Computed values

Crystal; Space group; System; Method; Remark; Result
ordered Sn0.1Ge0.2Si0.7; R3m; -; PET-MAD-S 1.6 (machine-learned potential); -; formation energy 0.06 eV per atom
MgMnZnN3; Cc; -1.2% biaxial strain in the (100) plane; PBE; -; "density of states within about 0.4 eV of the Fermi level 0.228 states/eV per atom; spin polarisation near the Fermi level 10.62 %; largest spin moment on one atom 1.484 μB; energy relative to the unstrained cell 2.913 meV/atom; mean in-plane stress, positive in tension -2.910 GPa"
PdNiGe2; P21/m; +3% biaxial strain in the (001) plane; LDA; -; volume 14.5 Å³ per atom
KAlTi2O6 (potassium aluminum titanium oxide); Amm2; -; PBEsol; -; formation energy -2.81 eV per atom
Ba2SnTiO6 (barium tin titanium oxide); Amm2; -; PBE; doubtful; hole mass (harmonic mean over directions) 1.095 m_e
MoSTe; F-43m; -; PET-MAD-S 1.6 (machine-learned potential); -; "shear modulus (Hill average) 11.86 GPa; Young's modulus (Hill average) 33.05 GPa; elastic constant C11 59.55 GPa; elastic constant C12 47.64 GPa; elastic constant C44 18.76 GPa; Poisson's ratio (Hill average) 0.393"
Ba2BiVO6; Pm; -; MACE-MPA-0 (machine-learned potential); -; lowest optical phonon at the zone centre (negative if imaginary) 55.92 cm⁻¹
In2AlBSb4; Cm; -; r2SCAN; -; formation energy 0.08 eV per atom
SrTaP2Cl; Ima2; -; PET-OMAD-S (machine-learned potential); -; formation energy -0.96 eV per atom
Pb3Zr2Te7 (lead zirconium telluride); I4/mmm; -; PBE; doubtful: it includes the strain energy of another functional's geometry; formation energy -0.32 eV per atom
In2AlSb2As; P3m1; -1.2% biaxial strain parallel to (0001); PBEsol; -; volume 29.9 Å³ per atom
InBPAs; R3m; -; PBE; -; "lattice constant a 3.718 Å; lattice constant c 19.62 Å; density 4.910 g/cm³; mean distance to the nearest neighbour 2.223 Å; shortest distance from B to its first shell of neighbours 2.066 Å; longest distance from B to its first shell of neighbours 2.221 Å"